Si, point defect Sc$_{i}$, charge +1, spin 1, about C3v symmetry, nucleus: Si with 4 Si at 2.35 to 2.48 Å and 1 Sc at 2.77 Å, 2.77 Å from the atom with the most spin, mean of 3 alike / DD-PBE0 on HSE06 geometries (remark: the ground state is unsure; the isotropic part lacks core polarization) / ²⁹Si a$_{iso}$ 3.56 MHz / ²⁹Si anisotropic HFCC A$_{aniso}$ (A∥ = A$_{iso}$ + 2A_aniso) -1.53 MHz
4H-SiC, point defect V$_{Si}$, 4H polytype, charge -3, spin 1/2, on the quasi-cubic site of Si, about Cs symmetry, nucleus: Si with 4 C at 1.83 to 1.91 Å, 1.83 Å from the atom with the most spin, mean of 2 alike / HSE06 (remark: the isotropic part lacks core polarization) / ²⁹Si a$_{iso}$ 32.5 MHz / ²⁹Si anisotropic HFCC A$_{aniso}$ (A∥ = A$_{iso}$ + 2A_aniso) 0.74 MHz
beta-Si$_{3}$N$_{4}$, point defect Fe$_{i}$, charge -2, spin 1, about Cs symmetry, nucleus: Si with 4 N at 1.71 to 1.74 Å, 3.69 Å from the atom with the most spin, mean of 2 alike / r2SCAN on HSE06 geometries (remark: the isotropic part lacks core polarization) / ²⁹Si a$_{iso}$ 7.25 MHz / ²⁹Si anisotropic HFCC A$_{aniso}$ (A∥ = A$_{iso}$ + 2A_aniso) -0.37 MHz
quartz (SiO$_{2}$) (P3$_{2}$21, no. 154), (Al$_{Si}$ + F$_{i}$) complex, charge +1, spin 1/2, about C1 symmetry, nucleus: Si with 4 O at 1.59 to 1.66 Å, 1.66 Å from the atom with the most spin / r2SCAN on HSE06 geometries (remark: a lower, rearranged state exists; HSE06, which gave the structure, may spread the hole too far; the isotropic part lacks core polarization) / ²⁹Si a$_{iso}$ 21.3 MHz / ²⁹Si anisotropic HFCC A$_{aniso}$ (A∥ = A$_{iso}$ + 2A_aniso) 0.27 MHz